First-principles data

C13H15AlN2 (space group P-1) | r2SCAN+rVV10 | hole mass (at 11° from [111]) 1.8 m_e | hole mass (at 5° from [1−11]) 5.2 m_e | hole mass (at 8° from [10−1]) 11 m_e
KIn(C$_2$O$_4$)$_2$·4H$_2$O (space group I4$_1$/a, #88) | r2SCAN+rVV10 | hole mass (in the ab plane) 5.8 m_e | hole mass (along c) 28 m_e
CsKCaF$_4$ (space group I4mm, #107) | r2SCAN meta-GGA | hole mass (in the ab plane) 16 m_e | hole mass (along c) 8.6 m_e
CsIn2TiBr6 (space group Cm) | r2SCAN+U+rVV10 | hole mass (along b) 0.18 m_e | hole mass (at 4° from the normal to the bc plane) 0.52 m_e | hole mass (at 4° from c) 1.8 m_e
NbF$_5$ (space group Pnma, #62) | r2SCAN+rVV10 | hole mass (along c) 12 m_e | hole mass (along b) 25 m_e
C4H12AgCsN2O8S4 (space group C2/c) | r2SCAN+rVV10 | hole mass (along b) 8.0 m_e | hole mass (along a) 47 m_e
SrCo4O8 (space group C2/m) | r2SCAN+U | hole mass (along a) 2.0 m_e | hole mass (along b) 4.3 m_e
C13H24OS2 (space group P21) | r2SCAN+rVV10 | hole mass (along b) 11 m_e | hole mass (at 21° from [101]) 42 m_e
Na$_3$LiCe$_2$S$_6$ (space group C2/m, #12) | r2SCAN meta-GGA | hole mass (along a) 3.3 m_e | hole mass (along b) 3.3 m_e | hole mass (normal to the ab plane) 5.8 m_e
K$_3$LiBe$_2$H$_8$ (space group P$\bar{3}$m1, #164) | r2SCAN meta-GGA | hole mass (in the ab plane) 4.1 m_e | hole mass (along c) 0.91 m_e
Zn(O$_2$)F$_2$ (space group P2/c, #13) | r2SCAN+rVV10 | hole mass (along c) 12 m_e
Nb$_2$Si$_2$O$_8$(SO$_4$) (space group Cc, #9) | r2SCAN meta-GGA | hole mass (along c) 2.0 m_e | hole mass (along b) 5.2 m_e